thermal ALD of PtSi on Si-terminated PtSi(011) (b < a < c setting) using Pt(acac)2 followed by SiH2I2, doses: 10 Pa for 2 s then 100 Pa for 10 s, with 5 s purges, acac: acetylacetonate; a mean-field microkinetic model on rev-vdW-DF2 (worse than guessing on published processes) (remark: this model missed its lab check; the model has no sink for the precursor's carbon, so any that stays limits growth; saturation is unsure, as dense layers rebuild the surface; no growth of PtSi, with solid SiO2 favoured; that may be false, as this functional puts deposition too far uphill); net Pt gain per ALD cycle at a substrate temperature of 100 °C: 0.00 atoms/nm²; net Si gain per ALD cycle at a substrate temperature of 100 °C: 0.00 atoms/nm²; net Pt gain per ALD cycle at a substrate temperature of 200 °C: 0.00 atoms/nm²; net Si gain per ALD cycle at a substrate temperature of 200 °C: 0.00 atoms/nm²